crystal  symmetry  system  functional  maximum PF/τ at 300 K [×10¹⁰ W/(m K² s)]  maximum PF/τ at 600 K [×10¹⁰ W/(m K² s)]  maximum PF/τ at 900 K [×10¹⁰ W/(m K² s)]
Ba3TiO5  I4/mcm  holes  HSE06 + SOC  41  74  89